Computed values

We ran GGA-PBE on K3TiF7 [P4/mbm] and found that its formation enthalpy is -3.15 eV per atom.

When rhombohedral Bi2P2Se3 [R-3m] is calculated with GGA-PBE (remark: doubtful: it includes the strain energy of another functional's geometry), the formation enthalpy is 0.13 eV per atom.

When a sheet of MoReSe4 is calculated with PET-OMAD-S (machine-learned potential), the formation enthalpy is -0.44 eV per atom.

When beta-Sn3N4 [P63/m] is calculated with GGA-PBE (remark: doubtful: it includes the strain energy of another functional's geometry), the formation enthalpy is 0.49 eV per atom.

When GeGa2Se2Te2 [I-4m2] is calculated with r²SCAN, the formation enthalpy is -0.17 eV per atom.

When trigonal Mo2S3Se [P-3m1] is calculated with MACE-MPA-0 (machine-learned potential) (remark: doubtful: it includes the strain energy of another functional's geometry), the formation enthalpy is -0.80 eV per atom.

When orthorhombic BeCdSeS [Pmm2] is calculated with SevenNet-l3i5 (machine-learned potential), the formation enthalpy is -0.71 eV per atom.

When orthorhombic InBN2 [Amm2] is calculated with r²SCAN (remark: doubtful: it includes the strain energy of another functional's geometry), the formation enthalpy is 0.13 eV per atom.

We ran r²SCAN on monoclinic Sn2ZnO3 (tin zinc oxide) [C2/m] and found that its formation enthalpy is -1.37 eV per atom.

We ran GGA-PBE on orthorhombic MgNiGe (magnesium nickel germanide) [Pnma] and found that its formation enthalpy is -0.37 eV per atom.

We ran GGA-PBEsol on ZnNi2O4 spinel (spins ferromagnetic) (remark: doubtful: it includes the strain energy of another functional's geometry) and found that its formation enthalpy is -1.03 eV per atom.

When monoclinic intermetallic VIrSn [P21/c] is calculated with GGA-PBE, the formation enthalpy is -0.12 eV per atom.

When trigonal BiBr3 (bismuth bromide) [P-3] is calculated with PET-OMat-S+D3(BJ) (machine-learned potential), the formation enthalpy is -1.01 eV per atom. Experimentally, BiBr3 (P21/c) has a formation enthalpy of -276.1 kJ/mol (298 K).

When trigonal Sn4Si3C [P3m1] is calculated with SevenNet-l3i5 (machine-learned potential), the formation enthalpy is 0.46 eV per atom.

We ran MACE-MPA-0 (machine-learned potential) on trigonal intermetallic CoAg [P-3m1] and found that its formation enthalpy is 0.28 eV per atom.

When rhombohedral Zr3Sn3N8 (zirconium tin nitride) [R-3m] is calculated with GGA-PBE (remark: doubtful: it includes the strain energy of another functional's geometry), the formation enthalpy is -0.51 eV per atom.

We ran GGA-PBE on monoclinic Ge11Sn [Cm] (remark: doubtful: it includes the strain energy of another functional's geometry) and found that its formation enthalpy is 0.04 eV per atom.

We ran PBEsol+D3(BJ) on rhombohedral Al2AsSb [R3m] and found that its formation enthalpy is -0.18 eV per atom.

We ran SCAN on hexagonal BaSrZr2Se6 (barium strontium zirconium selenide) [P-6m2] (remark: doubtful: it includes the strain energy of another functional's geometry) and found that its formation enthalpy is -1.75 eV per atom.

When rhombohedral Ag2Sn2C3 (silver tin carbide) [R3m] is calculated with SevenNet-l3i5 (machine-learned potential), the formation enthalpy is 1.11 eV per atom.

When orthorhombic Cd5Se4Te [Imm2] is calculated with PET-OMAD-S (machine-learned potential), the formation enthalpy is -0.52 eV per atom.

We ran DFT-LDA on tetragonal CaCdO2 (calcium cadmium oxide) [P4/mmm] and found that its formation enthalpy is -2.47 eV per atom.

We ran DFT-LDA on LaPbPI2 [P-6m2] (remark: doubtful: it includes the strain energy of another functional's geometry) and found that its formation enthalpy is -0.59 eV per atom.

When Sb2Te3 [R-3m] is calculated with PBE+D3(BJ), the formation enthalpy is -0.13 eV per atom. Measurements on it find a formation enthalpy of -56.5 kJ/mol (rhombohedral, 298 K).

We ran MACE-MPA-0+D3(BJ) (machine-learned potential) on rock-salt AgCl [Fm-3m] (started as P21/m) and found that its formation enthalpy is -0.56 eV per atom. Experiment gives it a formation enthalpy of -127 kJ/mol, or -0.6581 eV/atom (cubic, 298 K).

When SnSi4C5 [P3m1] is calculated with PET-MAD-S 1.6 (machine-learned potential), the formation enthalpy is -0.01 eV per atom.

When hexagonal TiTaC2 (titanium tantalum carbide) [P63mc] is calculated with GGA-PBE, the formation enthalpy is -0.27 eV per atom.

We ran PET-OMat-S (machine-learned potential) on trigonal Cd2STe [P3m1] and found that its formation enthalpy is -0.51 eV per atom.

We ran rev-vdW-DF2 on rhombohedral PtPdSTe [R3m] and found that its formation enthalpy is -0.14 eV per atom.

When monoclinic intermetallic Cu2TaCo3 [Cm] is calculated with DFT-LDA (remark: doubtful: it includes the strain energy of another functional's geometry), the formation enthalpy is 0.06 eV per atom.

We ran GGA-PBE on Pb3GeTeSe3 [Cm] and found that its formation enthalpy is -0.42 eV per atom.

When hexagonal SbB3N4 [P-6m2] is calculated with rev-vdW-DF2, the formation enthalpy is 1.07 eV per atom.